DFT results

* clean Si(001)-2×1, reaction SiHCl3(g) → SiCl3* + H* (dissociative adsorption) at neighbouring atoms of two dimers in one row (bare Si and bare Si), 2.36 nm² cell: r2SCAN+rVV10 (remark: not checked against measurements) energy of adsorption before reaction, with negative values for bound states -0.41 eV
* hydroxylated α-cristobalite SiO2(101) surface with a single-silanol density of 4.9 OH/nm², etch step (*O)2(*S)SiF + H(g) → (*O)(*S)SiF• + *OH (H• breaking the Si-O back bond, from the O side; S in place of one of the site's O neighbours), 1.63 nm² slab cell: HSE06-D3(BJ)//r2SCAN+rVV10 (remark: not checked against measurements) energy of adsorption before the reaction step (negative if bound) -0.04 eV, reaction energy referenced to the separated reactants 0.82 eV, energy of reaction at the most stable site found, referenced to the separated reactants 0.59 eV